First-principles data

DFT (PBE) gives the (10-10) surface plane of hexagonal Li5Mg (P-62m) (4.6 Å thin film) (remark: doubtful: it includes the strain energy of another functional's geometry) a surface energy per unit area of 0.5 J/m².
PET-MAD-S 1.6 (machine-learned potential) predicts that the (1 0 0) surface plane of FeB-type HfSi (Pnma) (3.5 Å thin film) has a surface energy per unit area of 2.6 J/m².